DFT results

At the PBEsol ΔSCF on r2SCAN+rVV10 geometries level, a C atom (in C6H20HfN3O3Sn; bonded to 3 H and N; C-N 1.47 Å; one of 2 alike) of the adsorbed product of the step Sn-O-H* + Hf(NMe2)4 → Sn-O-Hf(NMe2)3* + HNMe2 (earlier: SnCl4 binds at O-H and loses Cl as HCl, then H2O replaces the grafted group's Cl with OH, releasing HCl (three times)) on SiO$_2$(101) (α-cristobalite, single SiOH: 4.9 nm⁻²) (coverage 0.61 per nm²) (remark: its lab check passed, but had no case like this; the product may have lower forms) shows a core-level C 1s binding energy (from the vacuum level of the adsorbate-free surface, calibrated to one measured line) of 291.56 eV.

At the r2SCAN ΔSCF on r2SCAN+rVV10 geometries level, a C atom (in C10H9Ru; bonded to H, 2 C and Ru; one of 9 alike) of reacted RuCp2 (split into C10H9Ru (on Co) and H (on Co)) on clean Co(0001) (coverage 1.19 per nm²) (remark: its lab check passed, but had no case like this; other products may be lower; the hole is probably overscreened in this small cell; a charge-transfer final state, so the main line may lie higher) shows a core-level C 1s binding energy (from the Fermi level, calibrated to one measured line) of 285.07 eV.

At the r2SCAN ΔSCF on r2SCAN+rVV10 geometries level, a C atom (bonded to O and S, and to Ir of the surface) of intact adsorbed COS on Ir(111)-(2×2) with 0.25 ML of O in fcc sites (coverage 0.98 per nm²) (remark: its lab check passed, but had no case like this; at best metastable, as a reacted form is lower) shows a core-level C 1s binding energy (from the Fermi level, calibrated to one measured line) of 285.57 eV.

At the r2SCAN ΔSCF on r2SCAN+rVV10 geometries level, a C atom (bonded to 3 H and Al; one of 2 alike) of intact adsorbed AlMe2Cl on Mo(110) slab with a p(2×1) array of O adatoms in threefold-coordinated hollows (½ monolayer) (coverage 0.89 per nm²) (remark: its lab check passed, but had no case like this; at best metastable, as a reacted form is lower) shows a core-level C 1s binding energy (from the Fermi level, calibrated to one measured line) of 283.29 eV.

At the r2SCAN ΔSCF on r2SCAN+rVV10 geometries level, a C atom (bonded to O and 2 C; one of 2 alike) of intact adsorbed acetylacetone (enol) on fluorinated m-HfO$_2$($\bar{1}$11) at a coverage of 18.3 F atoms nm⁻² (coverage 0.76 per nm²) (remark: its lab check passed, but had no case like this; the surface is metastable, as it has a lower form; a bond of the surface opens) shows a core-level C 1s binding energy (from the vacuum level of the adsorbate-free surface, calibrated to one measured line) of 294.84 eV.

According to r2SCAN ΔSCF on r2SCAN+rVV10 geometries, a C atom (bonded to 2 N, and to Al of the surface) of intact adsorbed 1,3-dimethylimidazol-2-ylidene on OH-terminated amorphous Al$_2$O$_3$ (7.2 OH nm⁻²) (coverage 0.90 per nm²) (remark: one small patch, and a learned potential made the glass; the surface is metastable, as it has a lower form) has a core-level C 1s binding energy (from the vacuum level of the adsorbate-free surface, calibrated to one measured line) of 291.32 eV.

At the PBEsol ΔSCF on r2SCAN+rVV10 geometries level, a C atom (bonded to O and W; C-O 1.14 Å, C-W 2.06 Å; one of 3 alike) of intact adsorbed W(CO)6 on bare Si(100), with buckled dimers (p(2×2)) (coverage 0.85 per nm²) (remark: its lab check passed, but had no case like this; at best metastable, as a reacted form is lower; less sure, as electrons probably drifted into a level that the hole pulls down) shows a core-level C 1s binding energy (from the vacuum level of the adsorbate-free surface, calibrated to one measured line) of 292.03 eV.

According to PBEsol ΔSCF on r2SCAN+rVV10 geometries, a C atom (in C4H10In; bonded to 3 H and C; one of 2 alike) of reacted InEt3 (split into C4H10In (on O) and C2H5 (on In)) on bare, unpassivated amorphous InGaZnO$_4$ (coverage 0.86 per nm²) (remark: its lab check passed, but had no case like this; one small patch, and a learned potential made the glass; other products may be lower) has a core-level C 1s binding energy (from the vacuum level of the adsorbate-free surface, calibrated to one measured line) of 290.53 eV.

At the r2SCAN ΔSCF on r2SCAN+rVV10 geometries level, a C atom (in C2H5; bonded to 3 H and C, and to Ru of the surface; one of 2 alike) of reacted GaEt3 (split into C2H5Ga (on Al and Ru) and 2 × C2H5 (on Ru)) on bare RuAl(110) (coverage 1.00 per nm²) (remark: its lab check passed, but had no case like this; other products may be lower) shows a core-level C 1s binding energy (from the Fermi level, calibrated to one measured line) of 285.27 eV.

At the PBEsol ΔSCF on r2SCAN+rVV10 geometries level, a C atom (in C11H24HfN3, which has no bond to the surface; bonded to 3 H and N; 3.9 Å above the adsorbate-free surface's top heavy atom) of reacted HfCp(NMe2)3 (turned into C11H24HfN3 (with H from the slab, with no bond to the surface)) on Ru(0001) with 1 ML of H in fcc sites (coverage 0.99 per nm²) (remark: its lab check passed, but had no case like this; other products may be lower; the hole is probably overscreened in this small cell; a charge-transfer final state, so the main line may lie higher) shows a core-level C 1s binding energy (from the Fermi level, calibrated to one measured line) of 286.29 eV.

At the r2SCAN ΔSCF on r2SCAN+rVV10 geometries level, a C atom (bonded to 2 O and C, and to N of the surface) of intact adsorbed CF3COOH on bare TiN(100) surface (coverage 0.86 per nm²) (remark: its lab check passed, but had no case like this; at best metastable, as a reacted form is lower) shows a core-level C 1s binding energy (from the Fermi level, calibrated to one measured line) of 289.42 eV.

According to r2SCAN ΔSCF on r2SCAN+rVV10 geometries, a C atom (in C2H6N; bonded to 3 H and N; C-N 1.45 Å) of the adsorbed product of the step Hf(NMe2)4 → Hf(NMe2)3* + NMe2* on clean wz-ZnO(10$\bar{1}$0) surface (coverage 0.75 per nm²) (remark: its lab check passed, but had no case like this; the product may have lower forms) has a core-level C 1s binding energy (from the vacuum level of the adsorbate-free surface, calibrated to one measured line) of 289.87 eV.

According to RPBE ΔSCF on r2SCAN+rVV10 geometries, a C atom (in C6H13S; bonded to 2 H and 2 C; C-C 1.52 Å; one of 3 alike) of reacted HexSH (split into C6H13S (on W) and H (on W)) on clean W(110) (coverage 0.88 per nm²) (remark: its lab check passed, but had no case like this; other products may be lower) has a core-level C 1s binding energy (from the Fermi level, calibrated to one measured line) of 284.53 eV.

According to PBEsol ΔSCF on r2SCAN+rVV10 geometries, a C atom (in C5H8O2; bonded to O and 2 C) of reacted acetylacetone (enol) (inserted into a surface Ge-Si bond) on (OH + H)/Si$_{0.5}$Ge$_{0.5}$(100) (Si–OH and Ge–H on each dimer, alternate sides of the row) (coverage 0.82 per nm²) (remark: one random arrangement of the alloy; other products may be lower; less sure, as electrons probably drifted into a level that the hole pulls down) has a core-level C 1s binding energy (from the vacuum level of the adsorbate-free surface, calibrated to one measured line) of 290.67 eV.

According to r2SCAN ΔSCF on r2SCAN+rVV10 geometries, a C atom (bonded to 2 H, N and C) of intact adsorbed HNEtMe on bare NiAl(110) surface (coverage 1.08 per nm²) (remark: its lab check passed, but had no case like this; the hole is probably overscreened in this small cell) has a core-level C 1s binding energy (from the Fermi level, calibrated to one measured line) of 286.06 eV.